Calculated properties

compound, symmetry, system, functional, remark, result
"hydroxylated α-Al2O3(0001), with 15.3 bridging OH per nm²", -, "band of the Mo-Cl stretch of Cl bonded to Mo (3 modes per cell) at the reacting site after the step O-H* + MoCl5 → O-MoCl4* + HCl, 1.4 nm² cell", rev-vdW-DF2, "such values missed their lab check in r2SCAN+rVV10; the product may have lower forms; less sure, as it couples to atoms that were held", harmonic wavenumber (intensity-weighted mean) 348 cm-1
rutile TiO2, P42/mnm, "Tc on Ti's site, charge -2, spin 3/2, about Cs symmetry, nucleus: Ti with 6 O at 2.00 to 2.03 Å, 3.58 Å from the atom with the most spin", DFT-HSE06, "hardly checked against measurements for such a metal; this charge is never the stable one; the orbital term is left out, and may be large", axial ⁴⁷Ti hyperfine coupling b (A∥ = a + 2b) 4.45 MHz